Computed values

Calculations on the (11-20) facet of LuInO3 [P63cm] with the study of adsorption in HSE06+D4 (starting from r2SCAN's structures) yield an adsorption energy of fluorine from HSE06 with the D4 dispersion correction of 0.862 eV.
Calculations on AgMgGaTe3 [Cm] with r²SCAN yield an E_form of -0.6 eV atom⁻¹.
With r2SCAN+rVV10, we obtain for 1T'-tantalum(IV) telluride [C2/m] an E_form of -0.4 eV atom⁻¹.
Calculations on Cr2SiO4 (chromous orthosilicate) [Fddd] with HSE yield a computed smallest valence-to-conduction band separation at the same k-point of 3.98 eV, a density ρ of 4.17 g cm⁻³ and an energy relative to the most stable decomposition products of 49 meV/atom.
With r²SCAN, we obtain for La3Al4 [Immm] a mean atomic volume of 28 Å3/atom.
With the study of a defect (r2SCAN+rVV10, against HSE06's band edges), we obtain for interstitial Br in CO2 [Pa-3] a mid-gap defect formation energy in the most favourable chemical-potential limit of 3.60 eV and an interstitial formation energy at mid-gap (elemental reference) of 2.52 eV.
With r2SCAN+rVV10, we obtain for CdAl3Sb3Te [R3m] a magnetization M of 0.0 Bohr magnetons per atom.
Calculations on GdCo12B6 [R-3m] with r²SCAN yield a density ρ of 8.29 g cm⁻³, an energy relative to the most stable decomposition products of 13 meV/atom, an E_coh of 5.40 eV atom⁻¹ and a D(EF) of 0.58 per eV per atom.
Calculations on CuGa15Si16O48 [P31m] with r²SCAN yield an E_form of -2.4 eV atom⁻¹.
With HSE, we obtain for Zn2SnO4 (dizinc stannate) [P4122] a computed smallest valence-to-conduction band separation at the same k-point of 3.28 eV, a computed Eg^SOC of 3.28 eV, a density ρ of 6.40 g cm⁻³ and an energy relative to the most stable decomposition products of 8 meV/atom. Measurements on Zn2SnO4 (spinel, Fd-3m) find a density of 6.393 g/cm³ (X-ray density).
Calculations on V3WTe7Se [R3m] with r2SCAN+rVV10 yield a minimum site-exchange energy of two unlike atoms of 0.56 eV.
Calculations on Sc3Cu4Si4 [Immm] with r²SCAN yield a bulk modulus of 129 GPa.
Calculations on LiMgIrAl [F-43m] with r²SCAN yield a modulus of rigidity (G) of 56 GPa and a Young's modulus (Y) of 145 GPa.
Calculations on Ba2CuO2Br [R-3m] with r²SCAN yield a hole polaron level depth (ε_pol − E_VBM) of 1.06 eV and a STH binding energy of 0.47 eV.
Calculations on Ba4Dy2Cu6NiO15 [Cmmm] with r²SCAN yield a mean atomic volume of 13 Å3/atom.
Calculations on orthorhombic chromium orthovanadate with r2SCAN+U+rVV10 yield a density ρ of 4.07 g cm⁻³ and an energy relative to the most stable decomposition products of -19 meV/atom.